Calculated properties

HISS predicts that a substitutional nitrogen impurity (N_O) in amorphous In-Ga-Zn-O of composition In:Ga:Zn = 4:2:3 (at an O site originally bonded to Ga at 1.88 Å, Zn at 2.05 Å, Zn at 2.06 Å, In at 2.41 Å) (remark: a learned potential made the glass; not checked against measurements, and a related check on crystals missed; a single hole may be bound too weakly; one site in one model) has a (+1/0) CTL below the CBM of 1.20 eV, a (0/-1) CTL below the CBM of 1.75 eV, a (+1/0) CTL above the VBM of 2.11 eV and a (0/-1) CTL above the VBM of 1.56 eV.